Computed values

the Sc-Zr-Ru compound Sc5ZrRu6 (#71) was studied in r2SCAN meta-GGA, where its density of states within about 0.4 eV of the Fermi level equals 0.746 states/eV per atom. A neutral Ti vacancy (site 3 of 4) in HfZrTi4N6 (P3m1) (48-atom cell) was studied in r2SCAN meta-GGA, where its density of states within about 0.4 eV of the Fermi level equals 0.354 states/eV per atom. P substituting for S in CoTeS2 (R-3m) (12.5% P) was studied in MVS, where its density of states within about 0.4 eV of the Fermi level equals 0.476 states/eV per atom. Al6Ga12ON14As3 (#157) was studied in r2SCAN meta-GGA, where its density of states within about 0.4 eV of the Fermi level equals 0.132 states/eV per atom. Within HSE06 hybrid DFT, niobium-site hafnium (Hf_Nb) in Nb-Co-Ni compound NbCo4Ni (#216) (1 out of 4) (remark: doubtful: the cells may be in different spin or electronic states, so their differences needn't come from the stated change) is found to have a density of states within about 0.4 eV of the Fermi level of 0.418 states/eV per atom, a spin polarisation near the Fermi level of -21.30 %, a net spin moment of the cell of 27.17 μB and a largest spin moment on one atom of 1.970 μB. A neutral Se vacancy in LaSnSe (I4/mmm) (30-atom cell) was studied in rev-vdW-DF2, where its density of states within about 0.4 eV of the Fermi level equals 0.499 states/eV per atom. A neutral Ca interstitial in Ca2Ag5Zn2 (P4/mmm) (36-atom cell) was studied in N12, where its density of states within about 0.4 eV of the Fermi level equals 0.406 states/eV per atom. Within HISS, As substituting for N (site 3 of 4) in Ga2Al3N4P (R3m) (1 in 12) is found to have a density of states within about 0.4 eV of the Fermi level of 0.020 states/eV per atom. Within DFT-LDA, a neutral gallium-site vacancy (V_Ga) in Y2GaSnGe (yttrium gallium tin germanide) (#11) (30-atom host supercell) is found to have a density of states within about 0.4 eV of the Fermi level of 0.545 states/eV per atom. Within HSE06 hybrid DFT, gold-site palladium (Pd_Au) in Y-Rh-Au compound Y2Rh3Au (#166) (1 out of 4) is found to have a density of states within about 0.4 eV of the Fermi level of 0.600 states/eV per atom. Within DFT (PBEsol), arsenic-site silicon (Si_As) in HfCo4As2 (hafnium cobalt arsenide) (#136) (1 out of 8) is found to have a density of states within about 0.4 eV of the Fermi level of 1.061 states/eV per atom, a spin polarisation near the Fermi level of -16.92 %, a net spin moment of the cell of 8.525 μB and a largest spin moment on one atom of 0.591 μB. The neutral gold self-interstitial (Au_i) in Y-Au-Ga compound YAu2Ga2 (#139) (25-atom host supercell) was studied in rSCAN, where its density of states within about 0.4 eV of the Fermi level equals 0.367 states/eV per atom.